[r2SCAN+D4] Li4Th2Bi2Te3 (R-3m, #166): E_exfol = 12.1 meV/Å^2
[r²SCAN] CsRb2 (Fd-3m, #227): calculated E_gap = 0.00 eV
[HSE] potassium bismuthate (R-3c, #167): calculated smallest valence-to-conduction band separation at the same k-point = 2.74 eV, calculated band gap including spin-orbit coupling = 2.69 eV; vs measured: KBiO3 (phase not stated): band gap 2.04 eV
[r²SCAN] K7LiPb8O12 (R3, #146), (01-12)-oriented surface: specific surface energy = 0.45 J m⁻²
[r2SCAN+rVV10, against HSE06's band edges] Ge3Si37C40 (Cm), B on C's site: defect acceptor level above the valence band edge = 0.87 eV, deepest defect energy level (above the VBM or below the CBM, whichever is closer) = 0.87 eV, acceptor-related photoluminescence band maximum ħω_max = 1.85 eV, classical energy barrier to non-radiative capture at the defect = 4.14 eV
[r²SCAN] Na2NiCuAl4Si2 (I4/mmm, #139): magnetization M = 0.00 μB per atom
[r²SCAN] SiC (Cmc21): m*_DOS,e = 0.66 m_e, hole DOS mass = 1.00 m_e, minimum interband spacing to the next-higher band over near-edge electron states = 0.15 eV, smallest principal value of the conduction-band effective mass tensor = 0.30 m_e, largest principal value of the conduction-band effective mass tensor = 0.52 m_e, splitting between the spin-up and spin-down conduction band minima = 0.00 eV; vs measured: SiC (alpha, wurtzite, P63mc): electron mass 0.6 m_e (300 K)
[HSE] alpha-YPS: calculated E_gap = 6.14 eV
[DD-r2SCANH with spin-orbit coupling] Sc2Hf3Co3Cu2Sn2Sb3 (R3m, #160): offset of the lowest direct gap above the band gap computed with DD-r²SCANH = 0.58 eV
[r2SCAN+rVV10] EuInCl3 (Cmcm, #63): bulk modulus K = 24 GPa
[B3LYP] Cu15CdZnB15S32 (P1, #1): formation energy = -0.43 eV per atom
[r²SCAN] MnPd2 (Pnma, #62): bulk modulus K = 154 GPa